Within GAM, 2H-Au (hcp (A3) input geometry) (remark: doubtful) is found to have an energy relative to the fcc structure of 3.12 meV/atom.